Computed values

HSE06+D3 predicts that a sheet of Hf4SSe6Te in Cm (2 layers) has an electron affinity of 4.8 eV.

PBEsol predicts that Cu₂ZnAl₂ in No. 59 has an elastic Debye temperature of 414.2 K.

PBEsol gives In substituting for Ge (site 1 of 3) in Ca₂Pt₃AuGe₄ in No. 21 (1-in-12 replacement) a substitution energy of 0.3 eV.

r2SCAN gives a (110)-oriented surface of Pt₂NiAg in No. 123 (5.8 Å thick) (remark: doubtful) a work function of 5.0 eV.

PBEsol predicts that a (110)-oriented surface of MnAuAg in No. 107 (11.7 Å thick) has a surface energy of 1.2 J/m².

r2SCAN gives neutral antisite Hf on the Mn sublattice in MnHfF₆ in No. 225 (cell size N_atoms = 32) a net spin moment of the cell of 17 μB and a largest spin moment on one atom of 4.441 μB.

HISS gives a (101)-cut slab of CaCl₂ (thickness ~14 Å, Br replacing the outermost Cl atoms) a computed band gap of 6.2 eV.

HSE06 gives neutral antisite Zr on the Rh sublattice (site 3 of 3) in La₂ZrRh₄Sb₃ in No. 115 (cell size N_atoms = 30) a density of states within about 0.4 eV of the Fermi level of 0.581 states/eV per atom.